Calculations on one H2 molecule in SiO2 in a low-density amorphous state (at the migration bottleneck of one glass model, inside a ring with 8 Si and 8 O members, centred 2.79 Å from the nearest atom before gas insertion, tightest contact 2.58 Å from guest H to host O) with r²SCAN+rVV10 (remark: not checked against measurements; the glass is a bond-switching model) yield a barrier to permeation (highest point of the easiest path through the glass, relative to the free gas) of -0.05 eV, a barrier to diffusion (highest point of the easiest path through the glass, relative to the lowest site) of 0.07 eV and a zero-point correction to the barrier to permeation of 0.06 eV.